Calculated properties

At the one-shot HSE06 on r2SCAN+rVV10 orbitals and geometries level, an unsupported (001) nanosheet comprising 6 cationic layers of orthorhombic Pca21-HfO₂ (polar axis c, with 3 H2O taken up on each face per 26 Å² cell, faces named by its polarization as cut) (remark: not checked against measurements; the film left that phase as it relaxed, and what it became depends on the search) shows a surface excess energy per unit area relative to the parent crystal and gaseous H₂O at 0 K, averaged over both sides of -0.254 J m⁻² and an energy above the monoclinic bulk (space group P21/c), with H₂O referenced to the free molecule at 0 K of 2.7 meV per cation. According to GGA-PBEsol, a single Si self-diffusion hop by the vacancy mechanism in RhSi (space group Pnma) (3.62 Å jump with fractional vector 0.13, -0.5, -0.5) (remark: not checked against measurements) has a migration barrier of 1.74 eV. According to ωB97M-V//r2SCAN+rVV10, HCOOH adsorbate on non-crystalline SiO₂ with an areal density of 4.1 OH groups per nm² (coverage 0.69 per nm², intact) (remark: the same calculation in r2SCAN+rVV10 missed its lab check; one small patch, and a learned potential made the glass; the surface is metastable, as it has a lower form) has an adsorption energy (negative if bound) of -0.86 eV. According to HSE06//r2SCAN+rVV10, bixbyite-type Y₂O₃(111) with 0.5 HF per nm² adsorbed on the clean surface (1.94 nm² cell) has a ΔV_vac relative to the unmodified surface, referenced to the bulk-like potential in the slab interior of -0.15 eV. At the HSE level, lithium substituting for zinc (Li_Zn) in InGaZnO₄ (space group P2/m) (Ga and Zn ordered in rows, charge +1, spin 1, about C1 symmetry, nucleus: Ga with 5 O at 1.85 to 2.10 Å, 1.98 Å from the atom with the most spin, mean of 2 alike) (remark: the isotropic part lacks core polarization) shows a gallium-69 contact hyperfine constant of -32.2 MHz and a dipolar hyperfine coupling T(⁶⁹Ga) (A∥ = A_iso + 2T) of -0.51 MHz. At the RPBE//rev-vdW-DF2 level, the reaction cyclo[CCHCHCHCHCH]* + O* → cyclo[CCCHCHCHCH]* + OH* on Ru(0001) (remark: not checked against measurements) shows a reaction energy relative to isolated adsorbed species, without coadsorbate interactions of 0.58 eV. According to HSE, vacant O site near the boundary between Al₂O₃ and Al₀.₂₅Ga₀.₇₅N(0001) (1.1 Å into the amorphous Al2O3 from interface 2, the N face, (000-1), of Al0.25Ga0.75N against Al2O3) (remark: one site in one model; shallow levels aren't counted; a nearby site is lower; a lower state of another sort isn't counted; the defect moves or rebonds away from this site; a lower structure may be missing) has a most stable defect charge state with the Fermi energy at the valence-band maximum of Al₀.₂₅Ga₀.₇₅N of 2 e and a q (EF at Al₀.₂₅Ga₀.₇₅N CBM) of 0.00 e. According to GGA-PBEsol, the band of the antisymmetric Ge-H stretch of GeH3 bonded to Ge (2 modes per cell) at the reacting site after the step GeH4(g) → GeH3* + H* (at neighbouring atoms of two dimers in one row (bare Ge and bare Ge)) on bare silicon (001) surface with a 2×1 reconstruction (2.4 nm² cell) (remark: the product may have lower forms) has an avg. bond length (stretching bonds) of 1.534 Å.